Calculated properties

crystal; symmetry; theory; remark; maximum zone-center phonon frequency (no LO-TO splitting) [cm⁻¹]
IrCo2; I4/mcm; MACE-MPA-0 (machine-learned potential); without LO-TO splitting; 243
Mn5Pt; P-62m; SevenNet-l3i5 (machine-learned potential); without LO-TO splitting; 269